DFT results

Crystal  Symmetry  System  Functional  Result
rhombohedral F9LuSc2  R-3  -  DFT-PBEsol  isotropic aggregate VS 2.825 km/s; elastic Debye temperature θD 403.4 K
trigonal Al3As5In3P  P3m1  -  revTPSS  harmonic average of the effective mass of holes over crystal directions 0.195 m_0
Mo2AlC  R-3m  -  SOGGA11  cell volume per atom 13.6 Å³ per atom
rhombohedral NbS8Ta3  R-3m  keeping the Ta3NbSe8 lattice  HSE06+D3(BJ)  density of states within about 0.4 eV of the Fermi energy 0.397 states/eV per atom
Fe2P-type GePt2  -  -  HISS  calculated E_gap 0.00 eV
Cd3PbSe4  Pmmm  -  MS-PBEl  density of states within about 0.2 eV of the Fermi energy 0.110 states/eV per atom
tetragonal Be4HgS5  I-4m2  under uniaxial strain of -3% in the [110] direction  DFT-r2SCAN  a 3.498 Å; lattice parameter c 26.43 Å; ρ 4.080 g/cm³; avg. NN distance rNN 2.154 Å; min. Be–1NN distance 2.099 Å; longest Be–neighbour distance in the first coordination sphere 2.128 Å
tetragonal CuHfScZn  P4mm  -  DFT-r2SCAN  density of states within about 0.2 eV of the Fermi energy 0.941 states/eV per atom; ħω_p (directional average) 3.522 eV; unscreened plasma energy in the basal plane 3.350 eV; ħω_p,c 3.843 eV; direction-averaged resistivity scaling figure of merit (ρ0λ) 14.53 10⁻¹⁶ Ω m²; in-plane ρ0 × λ (⊥ c) 17.17 10⁻¹⁶ Ω m²